DFT results

Crystal & System & Functional & Remark & Base-10 logarithm of the equilibrium fractional coverage of the intact adsorbate at 250 °C, without reactions \\
\hline
amorphous HfO$_{2}$ surface bearing 6.7 OH groups per nm² & HfCl4 adsorbed on a full inhibitor layer of pinacolborane (bound by HBpin + H* → BC6H12O2* + H2; 3.3 per nm²), cell footprint 1.19 nm², gas pressure set to 10 Pa & transition-state theory on optB88-vdW//r²SCAN+rVV10 & not checked against measurements; one patch of a glass that a learned potential made; with estimated vibrations & -7.8 \\